Calculated properties

Calculations on a Ti adatom on Nb(100) with PBEsol (remark: the same calculation in r2SCAN+rVV10 missed its lab check on barriers; functionals disagree on its spin) yield an E_d (hopping, easiest direction) of 0.536 eV. With r2SCAN on r2SCAN+rVV10 geometries, we obtain for the reaction Si-H + HCl → Si-Cl + H2 of one molecule with one Si-H bond in amorphous H12Si108 (a-Si:H, 10 at.% H) (at the bond site of the lowest-energy saddle point identified) (remark: barely checked against measurements; a learned potential made the glass; probably about 0.2 eV too low, to judge by coupled cluster on molecules; a higher saddle may lie on the way) a reaction barrier measured from the molecule's most stable state beside the bond of 1.03 eV.